Simulation summary

Calculations on Ca1 P1 Sc1 (I4/mmm, No. 139) with r2SCAN meta-GGA yield a saturation magnetisation μ_0M_s of 0.12 T and a spin polarization at the Fermi level of 45 %. Calculations on Ni13Ga2 (P-1) with r2SCAN meta-GGA yield a saturation magnetisation μ_0M_s of 0.49 T and a spin polarization at the Fermi level of -62 %. Calculations on F3 Mn2 O1 (Cmcm, No. 63) with r2SCAN+U yield a saturation magnetisation μ_0M_s of 1.46 T. Calculations on As4 Fe3 Pt1 (Pm, No. 6) with r2SCAN meta-GGA yield a saturation magnetisation μ_0M_s of 0.21 T and a spin polarization at the Fermi level of -6 %. With r2SCAN meta-GGA, we obtain for Ag1 Cu2 F4 (C2/c, No. 15) a saturation magnetisation μ_0M_s of 0.13 T and a spin polarization at the Fermi level of -100 %. With r2SCAN meta-GGA, we obtain for Al1 In1 Y3 (Cmcm, No. 63) a saturation magnetisation μ_0M_s of 0.006 T and a spin polarization at the Fermi level of 4 %. With r2SCAN meta-GGA, we obtain for Ga3 Ge1 Ni4 Y2 (P4̄m2, No. 115) a saturation magnetisation μ_0M_s of 0.051 T and a spin polarization at the Fermi level of 2 %. Calculations on Ag6 F12 Th1 (R3̄, No. 148) with r2SCAN meta-GGA yield a saturation magnetisation μ_0M_s of 0.076 T and a spin polarization at the Fermi level of -100 %. Calculations on Ag1 Ce1 Eu1 Se1 Te2 (Cmcm, No. 63) with r2SCAN+rVV10 yield a saturation magnetisation μ_0M_s of 0.53 T. With r2SCAN meta-GGA, we obtain for Zr5Ga2Al (I4/mcm) a saturation magnetisation μ_0M_s of 0.27 T and a spin polarization at the Fermi level of -19 %. With r2SCAN meta-GGA, we obtain for B4 Ir5 Pu2 (Fmmm, No. 69) a saturation magnetisation μ_0M_s of 0.80 T and a spin polarization at the Fermi level of 70 %. With r2SCAN+rVV10, we obtain for Br8 Ca3 Pu1 (R3̄m, No. 166) a saturation magnetisation μ_0M_s of 0.18 T.